r2SCAN gives EuNi9In2 [P4/mbm] a nearest-neighbour spacing d(Ni–Ni) of 2.36 Å, a first-neighbor distance r(Ni–In) of 2.62 Å and a first-neighbor distance r(Eu–Ni) of 3.03 Å.